First-principles data

Within GGA-PBE, the (101) surface of tetragonal Co$_2$EuSi$_2$ (I4/mmm, #139) (7.3 Å film) is found to have an average distance from each atom to its closest neighbor of 2.348 Å, a film thickness (nucleus to nucleus) of 6.279 Å and a shortest nearest-neighbor distance of 2.150 Å.

The (11$\bar{2}$0) surface of rhombohedral Cd$_3$MgTe$_5$Zn (R3m, #160) (4.5 Å film) was studied in GGA-PBEsol, where its average distance from each atom to its closest neighbor equals 2.686 Å, its film thickness (nucleus to nucleus) equals 2.883 Å and its shortest nearest-neighbor distance equals 2.560 Å.

Within LDA, the (10$\bar{1}$0) surface of hexagonal ordered Sn$_{0.5}$Ge$_{0.5}$ (P6$_3$/mmc, #194) (10.1 Å film) is found to have an average distance from each atom to its closest neighbor of 2.768 Å, a film thickness (nucleus to nucleus) of 7.250 Å and a shortest nearest-neighbor distance of 2.680 Å.

A 2D form of rhombohedral CSSiZn (R3m, #160) (1 layer) was studied in PBE+D3(BJ), where its average distance from each atom to its closest neighbor equals 1.955 Å, its thickness d from the bottommost to the topmost atom equals 3.170 Å and its a-axis length equals 3.458 Å.

the Cu₂GaBS₄ (100) surface (I4̄, No. 82) (5.1 Å film) was studied in GGA-PBEsol, where its average distance from each atom to its closest neighbor equals 2.000 Å, its film thickness (nucleus to nucleus) equals 5.597 Å and its shortest nearest-neighbor distance equals 1.736 Å.

Within PBE+D3(BJ), a 2D form of monoclinic Bi$_3$SbSeTe$_5$ (Pm, #6) (1 layer) is found to have an average distance from each atom to its closest neighbor of 3.005 Å, a thickness d from the bottommost to the topmost atom of 7.639 Å, an a-axis length of 4.277 Å and a cell parameter along the b axis of 7.425 Å.

Within GGA-PBEsol, the (010) surface of HfTa2Nb2C5 (Imm2) (6.7 Å film) is found to have an average distance from each atom to its closest neighbor of 2.164 Å, a film thickness (nucleus to nucleus) of 4.611 Å and a shortest nearest-neighbor distance of 2.067 Å.

The (110) surface of tetragonal N$_4$NbTi$_3$ (P4/mmm, #123) (4.3 Å film) was studied in GGA-PBE, where its average distance from each atom to its closest neighbor equals 2.103 Å, its film thickness (nucleus to nucleus) equals 2.437 Å and its shortest nearest-neighbor distance equals 2.059 Å.

The (100) surface of orthorhombic Li$_2$Mg (Cmcm, #63) (9.8 Å film) was studied in GGA-PBE, where its average distance from each atom to its closest neighbor equals 2.859 Å, its film thickness (nucleus to nucleus) equals 7.354 Å and its shortest nearest-neighbor distance equals 2.792 Å.

Within GGA-PBE, the (001) surface of rutile-type iridium(IV) oxide (8.0 Å film) is found to have an average distance from each atom to its closest neighbor of 1.942 Å, a film thickness (nucleus to nucleus) of 6.398 Å and a shortest nearest-neighbor distance of 1.905 Å.

Within GGA-PBEsol, the (101) surface of tetragonal BiLa$_2$O$_2$ (I4/mmm, #139) (11.6 Å film) is found to have an average distance from each atom to its closest neighbor of 2.499 Å, a film thickness (nucleus to nucleus) of 10.14 Å and a shortest nearest-neighbor distance of 2.212 Å.

The (11$\bar{2}$0) surface of trigonal SeSn$_3$Te$_2$ (P$\bar{3}$m1, #164) (4.4 Å film) was studied in GGA-PBEsol, where its average distance from each atom to its closest neighbor equals 2.830 Å, its film thickness (nucleus to nucleus) equals 2.094 Å and its shortest nearest-neighbor distance equals 2.734 Å.

A (001) film of AlN (about 8 Å thick, with Sc for the outermost Al) was studied in r²SCAN, where its average distance from each atom to its closest neighbor equals 2.017 Å, its thickness d from the bottommost to the topmost atom equals 6.438 Å and its nearest-neighbour distance from a substitution site to the rest of the slab equals 2.018 Å.

The (001) surface of NaLiV2O6 (C2/c) (10.7 Å film) was studied in GGA-PBEsol, where its average distance from each atom to its closest neighbor equals 1.781 Å, its film thickness (nucleus to nucleus) equals 9.710 Å and its shortest nearest-neighbor distance equals 1.629 Å.

The (010) surface of orthorhombic TaW$_2$ (Fmmm, #69) (4.6 Å film) was studied in GGA-PBE, where its average distance from each atom to its closest neighbor equals 2.636 Å, its film thickness (nucleus to nucleus) equals 2.333 Å and its shortest nearest-neighbor distance equals 2.565 Å.

The (010) surface of Ti3WCN (Imm2) (6.4 Å film) was studied in GGA-PBE, where its average distance from each atom to its closest neighbor equals 2.046 Å, its film thickness (nucleus to nucleus) equals 4.447 Å and its shortest nearest-neighbor distance equals 2.005 Å.